First-principles data

Mg₂Pd₃Sn in Cmmm | r²SCAN | elastic modulus c11 182 GPa | elastic modulus c12 58.8 GPa | elastic modulus c13 105 GPa | elastic modulus c22 176 GPa | elastic modulus c23 108 GPa | elastic modulus c33 133 GPa
K₃Ta₂MoO₉ in C2/m | r2SCAN+U | conduction-band effective mass 0.54 m_0
GdMo₁₆O₄₄ in P1 | r2SCAN+U | average volume per atom 16 Å^3/atom
Ta₅Cu₄Ge₄ in I4/m | r²SCAN (remark: metallic, and in good metals electrons carry most of the heat) | Pugh ratio (K/G) 2.11 | speed of sound (longitudinal) 5.05 km/s | shear-wave speed c_s 2.72 km/s | v_m 3.04 km/s | Debye temperature 369 K | minimal lattice thermal conductivity (k_min) 0.97 W m-1 K-1
Zr₃NiSb₇ in Pnma | r²SCAN | Zr 4d partial density of states at the Fermi level per eV per Zr atom 0.44 | Ni 3d partial density of states at the Fermi level per eV per Ni atom 0.20 | Sb 5s partial density of states at the Fermi level per eV per Sb atom 0.017 | Sb 5p partial density of states at the Fermi level per eV per Sb atom 0.17
Pd₃RhTe₂ in Ibam | r²SCAN | σ_abs/V for a small spherical nanoparticle in water at λ = 400–700 nm 20 μm²/μm³ | σ_abs/V for a small spherical nanoparticle in water at λ = 700–1350 nm 5.4 μm²/μm³
Y₃Ir₂ in R3̄ | r²SCAN | σ_abs/V for a small spherical nanoparticle in water at λ = 400–700 nm 13 μm²/μm³ | σ_abs/V for a small spherical nanoparticle in water at λ = 700–1350 nm 5.0 μm²/μm³
Ti₂PtGa₂ in P4/mbm | r²SCAN | Fermi-level DOS including spin-orbit effects 0.51 per eV per atom
CaTi₂Ir₂ in I4/mmm | r²SCAN | nearest-neighbour Ti–Ir distance 2.54 Å | nearest-neighbour Ca–Ir distance 3.26 Å
ZrNi₆Sn in P4/mmm | r²SCAN | average volume per atom 13 Å^3/atom
PrPd₂Ge in Pnma | r²SCAN | average volume per atom 19 Å^3/atom
Ba₆IrPdAu₂ in R3 | r²SCAN | bulk modulus K 24 GPa
K₂Al₂H₂O₃ in C2/m | r²SCAN | formation enthalpy -2.0 eV per atom
MgTa₂Ru₅B₂ in P4/mbm | r²SCAN | real part of the dielectric function at 633 nm 18 | optical dielectric constant (imaginary part, 633 nm) 22
Sc₃In₂Al in P4/mmm | r²SCAN (remark: metallic, and in good metals electrons carry most of the heat) | electronic contribution to the thermal conductivity (WF law, PBEsol, 300 K) 25 W m-1 K-1 | Pugh ratio (K/G) 1.64 | speed of sound (longitudinal) 5.17 km/s | shear-wave speed c_s 3.00 km/s | v_m 3.33 km/s | Debye temperature 358 K | minimal lattice thermal conductivity (k_min) 0.81 W m-1 K-1
BaCaHgBi₂ in Cmc2₁ | r2SCAN+rVV10 | Im ε_inter at ħω = 3 eV 15 | Im ε_inter at ħω = 5 eV 5.9